interstitial H near the a-HfO2/a-In2O3 interface, 0.5 Å into the amorphous HfO2 from interface 2, bonded to 1 O at charge +1, bonded to 2 In at charge -1 by HSE (remark: one site in one model; a metastable level; its depth differs with its charge; this method missed its lab check) → (0/-1) charge transition level above the VBM of amorphous In2O3 1.45 eV, (0/-1) charge transition level below the CBM of amorphous In2O3 0.59 eV, (0/-1) charge transition level above the VBM of amorphous HfO2 1.45 eV, (0/-1) charge transition level below the CBM of amorphous HfO2 4.10 eV